DFT results

Task: estimate the r2SCAN+rVV10 result for C15H11NO3 (P-1).
Answer: electrons per atom (filled shells, C 2p) 2.7, band centre from the valence band top (filled shells, C 2p) -4.87 eV, electrons per atom (filled shells, H 1s) 0.7, band centre from the valence band top (filled shells, H 1s) -5.83 eV, electrons per atom (filled shells, O 2p) 4.6 and band centre from the valence band top (filled shells, O 2p) -3.96 eV

Task: estimate the r2SCAN+rVV10 result for C7H14Br2O3 (Pmn21).
Answer: gap slope with pressure 10.5 meV/GPa, calculated gap slope with log volume -0.10 eV, calculated least direct gap slope with log volume -0.87 eV and hydrostatic bulk modulus 9.9 GPa

Task: estimate the r2SCAN+rVV10 result for Ca3Rh2Bi4 (C2/m).
Answer: volume 26.4 Å³ per atom

Task: estimate the DFT-r2SCAN result for Cu2ZnSiSe4 (Pmn21).
Answer: quadrupole coupling size (Zn) 3.61 MHz, highest NQR line (Zn) 1.00 MHz, field gradient Vzz (Si) 0.34 ×10²¹ V/m² and field gradient's asymmetry (Si) 0.06

Q: What does DFT-r2SCAN give for Rh4Ir5 (I4/mmm)?
A: The mean Bader basin volume (Rh) is 13.3 Å³ and the mean Bader basin volume (Ir) is 14.6 Å³.

Task: estimate the DFT-r2SCAN result for La3ScZn4 (P4/mmm).
Answer: unscreened plasma energy of free electrons 3.32 eV, least unscreened plasma energy over polarisations 1.90 eV, lowest plasmon 12.00 eV, plasmonic quality −ε1/ε2 at 633 nm 0.35, sunlight absorbed by an opaque piece 36 % and daylight through a 10 nm film 24 %

Q: What does r2SCAN+rVV10 give for SrAg2PbCl6 (R-3)?
A: The electron density of states mass is 0.99 m_e, the effective density of conduction states at 300 K is 2.5e+19 per cm³, the distance to the next conduction band is 0.60 eV, the hole mass is 4.5 m_e, the hole density of states mass is 10 m_e and the effective density of valence states at 300 K is 8.1e+20 per cm³.

Q: What does DFT-r2SCAN give for LiCm(CN2)2 (P21/m)?
A: The largest spin moment within a sphere is 6.55 μB.